formula, symmetry, theory, energy of formation [eV/atom]
TiNb3Mo4, No. 47, r2SCAN, -0.10
Y3Co3Al, No. 63, r2SCAN, -0.23
Cu4InSn, No. 216, r2SCAN, 0.04
CaPtAl5, P4/mmm, r2SCAN, -0.54
Fr4Pd(PO4)2, No. 2, r2SCAN, -2.13
ordered LaSb0.25As0.5P0.25, No. 10, r²SCAN+rVV10, -1.72
CaLa12In3, No. 123, r2SCAN, -0.26
Pd2InSe3, No. 164, r2SCAN, -0.46
CrCmO4, I4122, r²SCAN+U, -2.67
Nb3RhC, No. 63, r2SCAN, -0.48
Mg3Rh2Ag2, Cmmm, r2SCAN, -0.31
HfIn, No. 123, r2SCAN, -0.26
EuCoTeO6, No. 163, r²SCAN+U, -1.87
Mg3Rh2ZnIn3, No. 189, r2SCAN, -0.30
Pr3WO6(BO3), No. 173, r2SCAN, -3.25
Mn2PtGa, No. 123, r2SCAN, -0.54
TlMg2InCl6, No. 15, r²SCAN+rVV10, -1.69
Zn2Pd3O8, C2/m, r2SCAN, -0.83
Ta5Nb6Mo, No. 65, r2SCAN, -0.01
LaRhPdAl2, No. 129, r2SCAN, -0.93
ScNb2Ga2, No. 127, r2SCAN, -0.40
KPaPuS4, No. 74, r²SCAN+rVV10, -1.87
C13H8CuF3N2Se, C2/m, r²SCAN+rVV10, -0.24
Li2BeB2O5, No. 15, r2SCAN, -2.61